First-principles data

[r2SCAN+rVV10//rev-vdW-DF2] step CH₃OH* → CH₃O* + H* on hfac-precovered Ir(211) (1.6 hfac/nm²), 1.82 nm² cell, hfac: hexafluoroacetylacetonate (remark: the same calculation in rev-vdW-DF2 missed its lab check on clean surfaces' barriers; the clean surface's cell may differ in width): transition-state energy relative to that on the clean surface, both referenced to the gas phase = -0.29 eV
[r2SCAN+rVV10] structurally rearranged, initially clean (001) face of monoclinic ZrO₂ that has adsorbed 11.2 HCl molecules per square nanometer, reaction HCl(g) → HCl(surface, split or whole), cell area 1.07 nm² (remark: not checked against measurements; a rebuilt layer, which a real surface needn't reach): average reaction energy from zero to this coverage = -1.23 eV, mean reaction energy between 8.4 nm⁻² and this coverage = -0.47 eV
[HSE06-D3(BJ)] AlN(101̄0) with all Al on-top sites singly occupied by NH₂ and all N on-top sites by H, band of the bend of NH bonded to Al and Hf (mixed with the Hf-N stretch of NH bonded to Al and Hf; the higher in wavenumber of 2 such; one mode per cell) at the reacting site after the step N-H* + HfCl4 → N-HfCl3* + HCl, simulation cell of 0.9 nm² (remark: not checked against measurements; this method's intensities are noisy here, and weak ones by twofold or more; the product may have lower forms): infrared band strength per cell for out-of-plane polarisation = 84 km/mol
[HSE06 on r2SCAN+rVV10 geometries] La/Ta co-doped tetragonal HfO₂ (P42/nmc) with 6.25% La and 6.25% Ta on the cation sites, Hf₂₈La₂Ta₂O₆₄ SQS supercell, one configuration, matched to the polar phase's (001) plane at 0% biaxial strain, own lowest-energy orientation (remark: the same calculation in r2SCAN+rVV10 missed its lab check; the tetragonal cell is distorted, and is tetragonal only on average): energy referenced to the polar Pca21 film = 36.5 meV per formula unit